First-principles data

Within r2SCAN, As3Be2SbSr2 (space group #8) is found to have an E_form of -0.75 eV atom⁻¹.
Within r2SCAN+rVV10, CsHgO4P (space group #5) is found to have a magnetic moment of 0.00 μB per atom.
Within PBE, MS2-lithium monoboride is found to have a bulk modulus K of 36 GPa.
HoLiS2 (space group #166) was studied in r2SCAN+rVV10 (remark: 4f moments left out), where its magnetic moment equals 0.00 μB per atom.
La2Hf2Ta2N5 (space group R-3m) was studied in r2SCAN, where its crystal density equals 11.49 g/cm3, its E_coh equals 6.79 eV atom⁻¹ and its DOS at the Fermi level equals 0.429 per eV per atom.
Within r2SCANh, Li4Mg2P2Te (space group P3m1) is found to have a calculated E_gap of 2.51 eV.
AlCl6Cs2Li (space group #225) was studied in r2SCAN+rVV10, where its magnetic moment equals 0.00 μB per atom.
Sb3SnZr5 (space group #63) was studied in r2SCAN+rVV10, where its calculated E_gap equals 0.00 eV.